According to RPBE ΔSCF on r2SCAN+rVV10 geometries, a surface Ru atom (bonded to 3 H and 9 Ru, and to P of the adsorbate; 0.4 Å above the adsorbate-free surface's top heavy atom) beside intact adsorbed PCl3 on Ru(0001) with 1 ML of H in fcc sites (coverage 0.99 × 10¹⁴ cm⁻²) (remark: its lab check passed, but had no case like this) has a Ru 3d5/2 binding energy (referenced to the Fermi level, calibrated to one measured line) of 280.00 eV and a XPS chemical shift of Ru 3d5/2 from the substrate component of 0.01 eV.